Ba2VWO6 (Fm-3m)
functional: r²SCAN+U
ferromagnetic stabilization energy relative to the lowest competing magnetic order: -62.9 meV per magnetic atom

Cl3 Cr1 Rb1 (Pm-3m)
functional: DFT-PBE
ferromagnetic stabilization energy relative to the lowest competing magnetic order: 75 meV per magnetic atom

Ge1 Mg4 Mn2 O8 (I4/mmm)
functional: DFT-r2SCAN
ferromagnetic stabilization energy relative to the lowest competing magnetic order: -99 meV per magnetic atom

Fe2 K1 O6 Sr1 (Fm-3m)
functional: DFT-r2SCAN
ferromagnetic stabilization energy relative to the lowest competing magnetic order: 81 meV per magnetic atom

Ba1 Fe2 O4 (Ima2)
functional: r²SCAN+U
ferromagnetic stabilization energy relative to the lowest competing magnetic order: -320 meV per magnetic atom

Ni3 O4 (C2/m)
functional: r²SCAN+U
ferromagnetic stabilization energy relative to the lowest competing magnetic order: -47.9 meV per magnetic atom

Al2 Fe1 Ni1 (Fm-3m)
functional: DFT-r2SCAN
ferromagnetic stabilization energy relative to the lowest competing magnetic order: -107 meV per magnetic atom

Fe1 O4 Sr2 (Cmce)
functional: r²SCAN+U
remark: the magnetic order is undecided
ferromagnetic stabilization energy relative to the lowest competing magnetic order: 1 meV per magnetic atom

rutile-type FeO2
functional: DFT-r2SCAN
ferromagnetic stabilization energy relative to the lowest competing magnetic order: -198.3 meV per magnetic atom

Cu1 Fe2 Li1 S3 Te1 (P222_1)
functional: DFT-r2SCAN
ferromagnetic stabilization energy relative to the lowest competing magnetic order: -368 meV per magnetic atom

Cr1 F2 (Pbca)
functional: r²SCAN+U+rVV10
ferromagnetic stabilization energy relative to the lowest competing magnetic order: 3.1 meV per magnetic atom

B6 Np1 U1 W1 (Pbam)
functional: DFT-r2SCAN
ferromagnetic stabilization energy relative to the lowest competing magnetic order: -19 meV per magnetic atom

Cu1 La2 O6 Ti1 (P2_1/c)
functional: DFT-r2SCAN
ferromagnetic stabilization energy relative to the lowest competing magnetic order: -110 meV per magnetic atom

Ga3 La1 Mn1 (I-4m2)
functional: DFT-r2SCAN
ferromagnetic stabilization energy relative to the lowest competing magnetic order: 89 meV per magnetic atom

B2 Mn3 Y1 (P6/mmm)
functional: DFT-r2SCAN
ferromagnetic stabilization energy relative to the lowest competing magnetic order: 44 meV per magnetic atom

Fe1 O4 P1 (P1)
functional: r²SCAN+U
ferromagnetic stabilization energy relative to the lowest competing magnetic order: -17 meV per magnetic atom

V4HO5 (C2)
functional: r²SCAN+U
ferromagnetic stabilization energy relative to the lowest competing magnetic order: -61 meV per magnetic atom

Cr1 O3 Rb2 (Cmcm)
functional: r²SCAN+U
ferromagnetic stabilization energy relative to the lowest competing magnetic order: -86.4 meV per magnetic atom

Co2 Mn1 (I4/mmm)
functional: DFT-r2SCAN
ferromagnetic stabilization energy relative to the lowest competing magnetic order: 263.2 meV per magnetic atom

Ni1 O6 Po1 Ra2 (R-3m)
functional: r²SCAN+U
ferromagnetic stabilization energy relative to the lowest competing magnetic order: -42 meV per magnetic atom

As4 Fe2 Mo1 Na4 (P-42m)
functional: r²SCAN+rVV10
ferromagnetic stabilization energy relative to the lowest competing magnetic order: -85 meV per magnetic atom

Gd3 O6 Tl1 (C2/m)
functional: DFT-r2SCAN
ferromagnetic stabilization energy relative to the lowest competing magnetic order: -3 meV per magnetic atom

Cs1 Fe1 O2 (I-42d)
functional: r²SCAN+U
ferromagnetic stabilization energy relative to the lowest competing magnetic order: -344 meV per magnetic atom

Cu1 F6 Mn2 (P2_1/c)
functional: r²SCAN+U
remark: the magnetic order is undecided
ferromagnetic stabilization energy relative to the lowest competing magnetic order: -38 meV per magnetic atom